crystal, symmetry, case, functional, remark, result, observed
Ge3Si5, P-4m2, "neutral H interstitial, 32-atom cell", DFT-r2SCAN, -, largest shift of a host atom 0.370 Å, -
trigonal Bi2SrO6(11-20) surface, "P-31m, #162", slab thickness = 8.4 Å, HSE06@PBE, -, calculated band gap 2.30 eV, bulk Bi2SrO6 (P-31m): optical gap = 2.0 eV (diffuse reflectance)
tetragonal NbBiBa2O6, "I4/m, #87", "neutral missing Nb atom, 40-atom cell, μi = μi(pure element)", r2SCAN+D3(BJ), -, formation energy 11.04 eV, -
monoclinic NaO2Br(010) surface, "P2_1/c, #14", slab thickness = 11.3 Å, DFT-r2SCAN, -, ionization energy 4.88 eV, -
monoclinic ordered Ga0.8Al0.2As, "Cm, #8", "neutral As-on-Ga antisite (site 4 of 4), 30-atom cell, μi = μi(pure element)", PET-MAD-S 1.6 (machine-learned potential), -, formation energy 2.21 eV, -
tetragonal HfPt3La2Ge4, "P-4m2, #115", "Pt-site Al (4-fold site), x_Al = 8.33%", SG4, -, density of states within about 0.4 eV of the Fermi level 0.397 states/eV per atom, -
tetragonal W2B, "I4/mcm, #140", "B-site N, 1-in-8 replacement", DFT-HSE06, doubtful: it includes the strain energy of another functional's geometry, substitution energy 3.36 eV, -
monoclinic Hg4ZnMgSe6, "Cm, #8", -, PET-OMat-S+D3(BJ) (machine-learned potential), -, transverse speed of sound in a polycrystal 1.506 km/s; elastic Debye temperature 167.0 K, -
trigonal Sn2PdCo(10-10) surface, "P-3m1, #164", slab thickness = 10.2 Å, BLYP, -, density of states within about 0.2 eV of the Fermi level 0.705 states/eV per atom, -
monoclinic RuNb2Si2, "C2/m, #12", "neutral H at an interstitial site, 30-atom cell, μi = μi(pure element)", DFT-HSE06, doubtful: it includes the strain energy of another functional's geometry, formation energy -0.20 eV, -
CrRh2, P63/mmc, "(0001) surface, 12.7 Å film", PET-OMat-S (machine-learned potential), -, surface energy 1.53 J/m², -
beta-PbO2, "P4_2/mnm, #136", "Pb-site Ga, 1-in-8 replacement", DFT-PBEsol, -, calculated gap between filled and empty levels 0.000 eV, -
tetragonal TaNaN2(110) surface, "I-42d, #122", slab thickness = 11.3 Å, DFT-r2SCAN, -, electron affinity 2.65 eV, -
orthorhombic InCdGaZr5, "Ima2, #46", -, DFT-PBEsol, -, formation energy -0.33 eV per atom, -
monoclinic Na2CS3, "C2/c, #15", -, DFT-HSE06, -, calculated widest gap near the Fermi level 2.206 eV; calculated gap between filled and empty levels 2.206 eV, -
orthorhombic AlGa2N2P(100) surface, "Imm2, #44", slab thickness = 6.8 Å, DFT-PBEsol, -, surface energy 1.07 J/m², -